Calculated properties

- BiSb2Te3 (P-3m1): r2SCAN+rVV10 percentage change in lattice constant a for a volume change of 1% 0.15, per cent change in c-axis length for a unit-cell volume change of 1 per cent 0.69